Computed values

WSe2, two-dimensional structure by revPBE (remark: without LO-TO splitting) => highest-frequency Γ mode without LO–TO splitting 297 cm^-1
NaAuCl2 (space group Amm2) by PET-OMAD-S (machine-learned potential) (remark: without LO-TO splitting) => highest-frequency Γ mode without LO–TO splitting 200 cm^-1
ScIn3O6 (space group R3) by LDA => G_Hill 69.90 GPa, Hill Young's modulus EH 186.3 GPa, single-crystal elastic constant C11 308.5 GPa, single-crystal elastic constant C12 166.5 GPa, single-crystal elastic constant C13 129.3 GPa
InGaAlAs3 (space group P3m1) by r²SCAN (remark: doubtful: it includes the strain energy of another functional's geometry) => heat of formation -0.46 eV/atom
FeGa2 (space group P4/mmm) by MACE-MPA-0 (machine-learned potential) => bulk elastic modulus 91 GPa
InBP2 (space group P-6m2) by r2SCAN+SOC (remark: doubtful: it includes the strain energy of another functional's geometry) => heat of formation 0.89 eV/atom
Cu2Ni3Sn2 (space group Cm), +1.2% biaxial strain in the (100) plane by GGA-PBE => near-Fermi-level density of states (DOS, window half-width ≈ 0.2 eV) 0.619 states/eV per atom, total energy per atom referenced to zero strain 0.885 meV atom⁻¹, mean biaxial stress (tension positive) 0.806 GPa
Ru2IrCuAl4 (space group Pmmm), +0.75% biaxial strain in the (100) plane by GGA-PBE => cell parameter a 3.027 Å, unit-cell parameter b 4.242 Å, unit-cell parameter c 8.505 Å, D_calc 8.603 g/cm^3, average nearest-neighbor distance 2.582 Å, min. Cu–1NN distance 2.606 Å